DFT results

| Formula | Case | Functional | Remark | Result |
|---|---|---|---|---|
| reaction Si2H6* → 2 SiH3* on Ru/Si-terminated CsCl-type RuSi(110) precovered with 2.1 tmm per nm² | 0.97 nm² cell, tmm: trimethylenemethane | harmonic transition-state theory on RPBE//rev-vdW-DF2 | - | log10 of the backward rate constant in s⁻¹ (300 °C, per site at unit coverages) 0.2; log10 of the reaction probability per collision from the gas (300 °C, if the layer doesn't block it) -1.3 |
| one Ta atom on free-standing monolayer 1H-MoTe2 with O in place of one Te of the upper face | - | r2SCAN+rVV10 | this method missed its lab check | binding energy (at its deepest site, against the free atom, positive if bound) 6.92 eV; energy relative to bulk Ta (at its deepest site) 1.38 eV; energy relative to an adatom on the pristine sheet (at its deepest site) -4.48 eV |